1. RbZnH$_{2}$Se$_{2}$O$_{6}$Br [P2/c]: r2SCAN shifted to the HSE06 gap photon energy at which the direct absorption coefficient reaches 1 μm⁻¹ 5.68 eV, theoretical absorption threshold measured from the band-gap energy 0.11 eV, photon energy at which the direct absorption coefficient reaches 10 μm⁻¹ 6.14 eV, optical absorption coefficient for vertical transitions at a wavelength of 589 nm 0.00 per μm, theoretical maximum power conversion efficiency of a 0.5 μm thick solar cell from direct absorption 0.0 %
2. C$_{16}$H$_{14}$ClNO [P2$_{1}$]: r2SCAN+rVV10 shifted to the HSE06 gap refractive index at 4° from [001] at a wavelength of 589 nm 1.73, refractive index at 589 nm for light polarized along b 1.84, n (λ = 589 nm, E nearly ⊥ bc) 1.84
3. Al$_{3}$YGe$_{3}$ [R-3]: r2SCAN meta-GGA optical absorption per unit volume of a small spherical particle in water between 400 and 700 nm 7.6 μm²/μm³, optical absorption per unit volume of a small spherical particle in water between 700 and 1350 nm 2.2 μm²/μm³
4. Pt$_{3}$MgCa$_{2}$Si$_{4}$ [P-4m2]: r2SCAN meta-GGA bulk modulus B 117 GPa
5. Ga$_{2}$ZnBa$_{2}$ [Immm]: r2SCAN meta-GGA elastic stiffness constant C$_{44}$ 13.8 GPa, elastic stiffness constant C$_{55}$ 0.9 GPa, elastic stiffness constant C$_{66}$ 24.1 GPa
6. VHfB$_{4}$ [P6/mmm]: r2SCAN meta-GGA imaginary dielectric function ε$_{2}$ (interband only) at 0.5 eV 15, imaginary dielectric function ε$_{2}$ (interband only) at 0.75 eV 19, imaginary dielectric function ε$_{2}$ (interband only) at 1 eV 28, imaginary dielectric function ε$_{2}$ (interband only) at 1.25 eV 34, imaginary dielectric function ε$_{2}$ (interband only) at 1.5 eV 32, imaginary dielectric function ε$_{2}$ (interband only) at 2 eV 15
7. LaY3Al4 [P4/mmm]: r2SCAN meta-GGA density of states at the Fermi energy 0.33 per eV per atom
8. Ba2Pd2Zn [Immm]: r2SCAN meta-GGA CIELAB lightness L* 73, CIE a* -3, color parameter b* 6, CIELAB chroma 7
9. AlCoY$_{2}$ [P4/mmm]: r2SCAN meta-GGA mean Bader charge on yttrium atoms 1.42 e, mean Bader charge on cobalt atoms -1.53 e, mean Bader charge on aluminum atoms -1.31 e
10. GaAuTi$_{2}$ [P4/mmm]: r2SCAN meta-GGA plasma frequency ω$_{p}$ 4.26 eV, Fermi velocity v$_{F}$ (rms) 4.57 ×10⁵ m/s, λ × ρ$_{0}$ 13.4 ×10⁻¹⁶ Ω m², lowest free-carrier plasma energy 2.76 eV, largest principal value of ω$_{p}$ 4.84 eV, resistivity × MFP along the best axis 10.2 ×10⁻¹⁶ Ω m²
11. InRhNiTi [I-4m2]: r2SCAN meta-GGA unsigned quadrupole coupling constant (QCC) of In 29.8 MHz, highest In NQR frequency 4.97 MHz
12. Fe$_{2}$FrCl$_{6}$ [C2]: r2SCAN+U+rVV10 E above hull 104 meV/atom, mass density 3.07 g/cm3, formation enthalpy with spin-orbit coupling -1.321 eV atom⁻¹
13. Ho3InN [Pm-3m]: r2SCAN meta-GGA λ at the reflectance dip 460 nm, reflectivity at the dip wavelength 47 %
14. AuIr$_{3}$Y$_{4}$ [P4/mmm]: r2SCAN meta-GGA magnetization 0.040 T, spin polarization at the Fermi level -10 %
15. C$_{17}$H$_{14}$O$_{3}$ [P-1]: r2SCAN+rVV10 2p orbital population per C atom (occupied states) 2.7, C 2p-band center vs. VBM (occupied states) -5.13 eV, 1s orbital population per H atom (occupied states) 0.7, H 1s-band center vs. VBM (occupied states) -5.84 eV, 2p orbital population per O atom (occupied states) 4.3, O 2p-band center vs. VBM (occupied states) -4.26 eV
16. ordered VOBr$_{0.5}$Cl$_{0.5}$ [Pmm2]: r2SCAN+U+rVV10 effective mass of electrons along the crystallographic b axis 2.2 mₑ, electron m* (∥ a) 5.3 mₑ